| formula | system | method | remark | result |
|---|---|---|---|---|
| In-doped wurtzite AlN with In on 16.7% of cation sites | (0001) film at +2% biaxial strain, one quasi-random Al40In8N48 cell, single domain | r2SCAN+rVV10 | this method missed its lab check | d33,f along the film normal 5.60 pm/V |
| amorphous indium gallium zinc oxide with an atomic ratio of In:Ga:Zn = 5:1:3 | O atom (bonded to 2 In, 1 Ga and 1 Zn; 3.04 Å from the defect) at an O vacancy holding one H (charge +1; as H on metal; the missing O was bonded to 2 In and 2 Zn; nearest metals Zn at 1.7 Å, In at 2.5 Å, In at 2.7 Å, Zn at 2.8 Å and Ga at 3.1 Å) | HSE06 on r2SCAN geometries | such values missed their lab check; a learned potential made the glass; includes a lasting rearrangement of the glass | C_Q(¹⁷O) -3.48 MHz |
| InSb (indium monoantimonide) | Cu_{In} | r2SCAN+rVV10 | - | Q_Bader(Cu), q = -1 0.01 e; Q_Bader(Cu), q = -2 0.00 e |
| α-cristobalite SiO2(101) surface with 4.9 single silanols/nm² | etch step (*O)3ZrF + H2O(g) → (*O)2ZrF(OH)···*OH (H2O adding across the Zr-O back bond; Zr in place of the reacting Si atom), 1.63 nm² cell | rev-vdW-DF2//r2SCAN+rVV10 | not checked against measurements | energy change on adsorption of the intact reactant (negative if bound) -0.97 eV; ΔE (separated reactants → product) -0.27 eV; energy of reaction from isolated reactants to product at the most favorable site sampled -0.71 eV |
| gas-phase ligand exchange Pt(MeCp)(CH3)3 + BCl3 → Pt(MeCp)(CH3)2Cl + BCl2CH3 | - | ωB97X-D3(BJ) | - | activation entropy at 298 K and 1 bar relative to the separated reactants on the singlet surface -205.2 J/(mol K); ΔZPE‡ (singlet, relative to separated reactants) 5.1 kJ/mol |
| perovskite-structured SmAlO3 | stress-free, space group Pnma, pseudocubic axes a ≤ b ≤ c | r2SCAN+rVV10 | - | lattice parameter along the a axis 3.725 Å; lattice parameter b 3.730 Å; c-axis lattice constant 3.730 Å; cell volume divided by the number of formula units 51.81 Å^3 |
| B substituting for one Si atom at a depth of 3.0 Å in Si-terminated NiSi2(111) | - | rev-vdW-DF2 | this method missed its lab check on pure metals | ΔE for host + BH3(g) → host with B in place of one Si + 3/2 H2(g) + Si(s) 0.45 eV; impurity segregation energy, E(this site) − E(same site type 4.6 Å deep) 0.02 eV |
| gaseous SeI3 | name: selenium triiodide | CCSD(T)//ωB97X-D3(BJ) | not checked against measurements; probably a little low, as the bonds to iodine come out too short | electron affinity (vertical) 3.01 eV; anion vertical detachment energy 4.30 eV |
| Al(Me-amd)(CH3CH(CH2)CH3)2 on the mixed Al/Rh termination of RhAl(110) | Me-amd: N,N'-dimethylacetamidinate | optB88-vdW//rev-vdW-DF2 | the same calculation in rev-vdW-DF2 missed its lab check on binding energies | free energy of adsorption with harmonic vibrational contributions at 200 °C and 10 Pa -0.37 eV; free energy of adsorption with harmonic vibrational contributions at 300 °C and 10 Pa -0.01 eV; free energy of adsorption with harmonic vibrational contributions at 400 °C and 10 Pa 0.35 eV |
| isolated neutral Co–Te diatomic system | lowest electronic state found, relative to the separate atoms | scalar-relativistic MP2 | not checked against measurements | potential energy of interaction with the atoms 0.3 Å apart 8729.8 eV; potential energy of interaction with the atoms 0.9 Å apart 253.9 eV; potential energy of interaction with the atoms 1 Å apart 158.3 eV; potential energy of interaction with the atoms 1.1 Å apart 97.08 eV; potential energy of interaction with the atoms 1.2 Å apart 59.57 eV; potential energy of interaction with the atoms 1.3 Å apart 38.51 eV |
| dissociation of Al(acac)Cl* into Al(acac)* and Cl* on Al/Sc-terminated Al3Sc(111) | acac: acetylacetonate | harmonic transition-state theory on rev-vdW-DF2 | this method missed its lab check on barriers; an earlier saddle may be higher | decadic logarithm of the forward rate coefficient in s⁻¹ at 200 °C 9.5; decadic logarithm of the forward rate coefficient in s⁻¹ at 300 °C 10.1; decadic logarithm of the forward rate coefficient in s⁻¹ at 400 °C 10.6; log₁₀(k_−1/s⁻¹), reverse step, per site with θ = 1 for each reacting adsorbate, T = 300 °C 10.7 |
| Ge-Ge bond oxidation by HO2⁻ in water (Ge cluster model GeH(GeH3)(OH)-GeH3) | 3 further explicit waters, etchant at 1 mol/L, one-step oxidation | LC-ωPBE-D3(BJ)/SMD//B3LYP-D4 | this method missed its lab check | free energy of the pre-reaction complex with respect to the isolated reactants at 25 °C 12.9 kJ/mol; Gibbs energy of the transition state relative to the separated reactants (2 Ge-O bonds form, Ge-Ge breaks, O-O breaks and H transfer, 25 °C) 110.1 kJ/mol; ΔG of the product complex vs. separated reactants (25 °C) -347.3 kJ/mol |
| isolated neutral F–Hg diatomic system | lowest electronic state found | scalar-relativistic r2SCAN | - | energy of the highest occupied orbital at an internuclear distance of 1.2 Å -2.70 eV; energy of the highest occupied orbital at an internuclear distance of 1.3 Å -3.57 eV; energy of the highest occupied orbital at an internuclear distance of 1.4 Å -4.38 eV; energy of the highest occupied orbital at an internuclear distance of 1.5 Å -5.05 eV; energy of the highest occupied orbital at an internuclear distance of 1.6 Å -5.59 eV; energy of the highest occupied orbital at an internuclear distance of 1.8 Å -6.38 eV |
| single Mo adatom on the W(110) surface alloy with 25 at.% Ge in the outermost layer | - | r2SCAN+rVV10 | this method missed its lab check on metal adatoms; the added element's arrangement is assumed; one such structure, met by chance | E_ads (free-atom reference) after it has entered or rearranged the surface -6.533 eV |
| CoBr2⁺ formation from gas-phase CoBr3 (e⁻ + CoBr3 → CoBr2⁺ + Br + 2e⁻) | - | B2GP-PLYP-D3(BJ)//ωB97X-D3(BJ) | not checked against measurements; a ground state's spin is unsure | minimum energy thermochemically required for the reaction at 0 K 11.35 eV |
| CoSi2 (cobalt disilicide) | {100}-microfaceted close-packed step (A step) on the (111) surface, fluorite structure, unreconstructed, terrace ending in a whole Si-Co-Si layer, one layer high, from the vicinal (335) surface with terraces 11.9 Å wide, lowest-energy edge termination in PBEsol at midway chemical potentials, whose least coordinated atom is Si with 5 neighbours, with 1 more Si atom per period than the crystal and its terraces would have | LDA on rescaled PBEsol geometries | the same calculation in r2SCAN+rVV10 missed its lab check | step formation energy per period at chemical potentials midway between the elemental limits 859 meV; ledge energy per unit length at the centre of the chemical potential window set by the pure elements 229.8 meV/Å; E_step per period (Co-rich, μ_Co = μ of pure Co) 1321 meV; E_step per period (Si-rich, μ_Si = μ of pure Si) 397 meV |